{"compound": "LiIr₃", "space_group": "Imm2", "method": "r2SCAN", "net moment [μB per atom]": 0.00}
{"compound": "Ni3Fe2(HPO3)4(SeO3)2·2H2O", "space_group": "P-1", "method": "r2SCAN+U", "net moment [μB per atom]": 0.00}
{"compound": "K2NiF4-type Ba₂RuO₄", "method": "vdW-DF-cx", "remark": "the magnetic order is undecided", "net moment [μB per atom]": 0.00}
{"compound": "Sc₃GaO₆", "space_group": "Ia3̄", "method": "r2SCAN+U", "net moment [μB per atom]": 0.00}
{"compound": "Y₈Ge₅As", "space_group": "I4̄", "method": "r2SCAN", "net moment [μB per atom]": 0.00}
{"compound": "U₂Co₂In", "space_group": "P4/mbm", "method": "LDA", "net moment [μB per atom]": 0.00}
{"compound": "Ni₅SnSe₂", "space_group": "I4/mmm", "method": "PBEsol", "net moment [μB per atom]": 0.00}
{"compound": "PaVO₅", "space_group": "C2/c", "method": "r2SCAN+U", "net moment [μB per atom]": 0.00}
{"compound": "InTe", "space_group": "P6₃/mmc", "method": "optB86b-vdW", "net moment [μB per atom]": 0.00}
{"compound": "SrIn₅O₈", "space_group": "F4̄3m", "method": "r2SCAN", "net moment [μB per atom]": 0.00}
{"compound": "Al2SnO5", "space_group": "P-1", "method": "r2SCAN", "net moment [μB per atom]": 0.00}
{"compound": "Zn₃InO₄", "space_group": "I4̄2m", "method": "r2SCAN", "net moment [μB per atom]": 0.00}
{"compound": "ordered SnTe₀.₈S₀.₂", "space_group": "R3m", "method": "r2SCAN+rVV10", "net moment [μB per atom]": 0.00}
{"compound": "Ba₅In₄Te₄S₇", "space_group": "Imm2", "method": "HSE06", "net moment [μB per atom]": 0.00}
{"compound": "Ca4BiBr5", "space_group": "C2/m", "method": "HSE06", "net moment [μB per atom]": 0.00}
{"compound": "CsAlO2", "space_group": "Fd-3m", "method": "r2SCAN0", "net moment [μB per atom]": 0.00}
{"compound": "SrNb6O16", "space_group": "Cm", "method": "r2SCANh", "net moment [μB per atom]": 0.00}
{"compound": "monoclinic CoAs₂", "method": "r2SCAN+rVV10", "net moment [μB per atom]": 0.00}
{"compound": "Sr₆N₃I₂Br", "space_group": "P3̄m1", "method": "r2SCAN", "net moment [μB per atom]": 0.00}
{"compound": "Y3Cu5", "space_group": "Cmcm", "method": "r2SCAN", "net moment [μB per atom]": 0.00}
{"compound": "TiAs", "space_group": "Fm-3m", "method": "r2SCAN", "net moment [μB per atom]": 0.00}
{"compound": "skutterudite CoSb₃", "method": "r2SCAN+rVV10", "net moment [μB per atom]": 0.00}
{"compound": "Y₂NiGe", "space_group": "P2₁/m", "method": "r2SCAN", "net moment [μB per atom]": 0.00}
{"compound": "Ti5O2", "space_group": "C2/c", "method": "r2SCAN", "net moment [μB per atom]": 0.00}
{"compound": "ZnSnF₆", "space_group": "R3̄", "method": "r2SCAN+U", "net moment [μB per atom]": 0.00}
{"compound": "Ti₆InBi", "space_group": "Pm3̄", "method": "r2SCAN", "net moment [μB per atom]": 0.86}
{"compound": "CrTi₂O₆", "space_group": "C2/m", "method": "r2SCAN+U", "net moment [μB per atom]": 0.22}
{"compound": "CuSbAs₂", "space_group": "I4̄2d", "method": "r2SCAN", "net moment [μB per atom]": 0.00}
{"compound": "Ge₂Po", "space_group": "Cmcm", "method": "r2SCAN+D4", "net moment [μB per atom]": 0.00}
{"compound": "NaSc₃(H₂PO₃)₆(HPO₃)₂", "space_group": "P1̄", "method": "r2SCAN+rVV10", "net moment [μB per atom]": 0.00}
{"compound": "Nb₃Mo₃SnSi", "space_group": "R3", "method": "r2SCAN", "net moment [μB per atom]": 0.00}
{"compound": "YMnB", "space_group": "P4/nmm", "method": "r2SCAN", "remark": "the magnetic order is undecided", "net moment [μB per atom]": 0.69}